monoclinic Rb2Al2As2O (space group C2/m) was studied in r2SCAN, where its energy of formation equals -1.32 eV/atom.
Within PBEsol, RbMgLiTe2 (space group I-4m2) is found to have an energy of formation of -1.02 eV/atom.